We ran GFN1-xTB (tight binding) on zincblende BeSe (under biaxial strain of +1.2% in the (111) plane) and found that its energy relative to the unstrained cell is 3.381 meV/atom and its mean in-plane stress, positive in tension is 2.577 GPa.